Calculated properties

Formula	Space group	Method	Remark	Formation energy referenced to the F-43m phases of GaN and AlN [meV/atom]
ordered Al₀.₇₅Ga₀.₂₅N	P-43m	PET-MAD-S 1.6 (machine-learned potential)	-	-2.558
CuAu-ordered Al₀.₅Ga₀.₅N	P-4m2	LDA (VWN)	doubtful: it includes the strain energy of another functional's geometry	0.894
ordered Al₀.₂₅Ga₀.₇₅N	P-43m	LDA (VWN)	doubtful: it includes the strain energy of another functional's geometry	1.089